formula	system	theory	remark	enthalpy relative to the separated reactants at 298 K [kJ/mol]
reactant-complex minimum on the gas-phase potential energy surface for the oxidative addition NiCl₂ + SiH₂Cl₂ → Ni(SiH₂Cl)Cl₃	triplet	PW6B95-D3(BJ)//ωB97X-D3(BJ)	not checked against measurements	-39.7
the product complex of the gas-phase ligand exchange Ni(CH2CHCH2)Cp + Al(N(CH3)2)3 → Ni(N(CH3)2)Cp + Al(CH2CHCH2)(N(CH3)2)2	singlet	ωB97M-V//ωB97X-D3(BJ)	not checked against measurements	-108.4
intermediate of the gas-phase reaction Mo(N(CH3)2)4 + Si(NH2)4 → Mo(N(CH3)2)3(NH2) + Si(NH2)3(N(CH3)2)	singlet, with both the old and the new bonds; second reactant: a molecular model of an amino group; surface modeled: silicon nitride	ωB97M-V//ωB97X-D3(BJ)	not checked against measurements; spin-contaminated	-4.7
product complex of the gas-phase ligand exchange V(N(CH3)2)4 + SiH2Cl2 → V(N(CH3)2)3Cl + SiH2ClN(CH3)2	doublet	PW6B95-D3(BJ)//ωB97X-D3(BJ)	not checked against measurements	-82.6
post-reaction complex for the gas-phase ligand metathesis HfHF₃ + SiH₄ → HfH₂F₂ + SiH₃F	singlet	PW6B95-D3(BJ)//ωB97X-D3(BJ)	not checked against measurements	69.2
reactant complex of the gas-phase abstraction Pt(MeCp)(CH3)3 + CF3 → Pt(cyclo[C(CH2)CHCHCHCH])(CH3)3 + CHF3	doublet	ωB97M-V//ωB97X-D3(BJ)	not checked against measurements	-4.9
the reactant complex of the gas-phase reaction WCl5 + SiH3OH → W(OSiH3)Cl4 + HCl	doublet; second reactant: a molecular model of a lone silanol, in its smallest model; surface modeled: silica	PW6B95-D3(BJ)//ωB97X-D3(BJ)	not checked against measurements; strong spin-orbit coupling is left out	-67.8
post-reactive complex in the gas-phase abstraction reaction of NiCl₂ with GeH₃ to give NiCl and GeH₃Cl	doublet	ωB97M-V//ωB97X-D3(BJ)	not checked against measurements	-159.9
pre-reactive complex for the protonolysis reaction PtF₆ + N₂H₄ → Pt(NH₂NH)F₅ + HF in the gas phase	triplet	PW6B95-D3(BJ)//ωB97X-D3(BJ)	not checked against measurements; strong spin-orbit coupling is left out	-330.4
the reactant complex of the gas-phase abstraction Sb(N(CH3)2)3 + OH → Sb(CH3NCH2)(N(CH3)2)2 + H2O	doublet	PBE0-D3(BJ)//ωB97X-D3(BJ)	not checked against measurements	-150.0
the reactant complex of the gas-phase abstraction Ta(CH3O)5 + Cl → Ta(CH3O)4(HCHO) + HCl	doublet	PBE0-D3(BJ)//ωB97X-D3(BJ)	not checked against measurements	-97.3
the reactant complex of the gas-phase oxidative addition Rh(EtCp) + CH3OH → RhH(CH3O)(EtCp)	triplet	r²SCAN-D4//ωB97X-D3(BJ)	not checked against measurements	-80.1
intermediate of the gas-phase ligand exchange Cu(P(CH3)3)(acac) + Al(CH3)3 → Cu(P(CH3)3)(CH3) + Al(acac)(CH3)2	singlet, with both the old and the new bonds, off the path; acac: acetylacetonate	ωB97M-V//ωB97X-D3(BJ)	not checked against measurements	-121.2
product complex of the gas-phase ligand exchange Ta((CH3)3CN)(N(CH3)2)3 + AlH(CH3)2 → TaH((CH3)3CN)(N(CH3)2)2 + Al(N(CH3)2)(CH3)2	singlet	PBE0-D3(BJ)//ωB97X-D3(BJ)	not checked against measurements	-182.3
intermediate of the gas-phase reaction Zr(N(CH3)2)4 + Si(NH2)4 → Zr(N(CH3)2)3(NH2) + Si(NH2)3(N(CH3)2)	singlet, with both the old and the new bonds; second reactant: a molecular model of an amino group; surface modeled: silicon nitride	PW6B95-D3(BJ)//ωB97X-D3(BJ)	not checked against measurements	-77.8
product complex of the gas-phase oxygen transfer Mo(CH2CHCHCH2)2 + N2O → MoO(CH2CHCHCH2)2 + N2	triplet	r²SCAN-D4//ωB97X-D3(BJ)	not checked against measurements	-279.3